Compound & Space group & System & Functional & Result \\
\hline
hcp Mg & P63/mmc & at 3 GPa & revTPSS & mean Fermi velocity ⟨v$_F$⟩ 9.793 10⁵ m/s \\
HfScAuGa & F-43m & - & PET-OMat-S (machine-learned potential) & bulk modulus K 106 GPa \\
ordered BiSbSe$_{1.5}$S$_{0.5}$Te & Pm & - & PBE+D3(BJ) & a-axis length 7.175 Å; b-axis lattice constant 4.144 Å; c lattice constant 9.823 Å; density 6.949 g/cm3; mean distance to the closest neighbouring atom 2.852 Å \\
SnSi$_2$Ge$_3$ & C222$_1$ & - & revPBE & average volume per atom 24.9 Å³/atom \\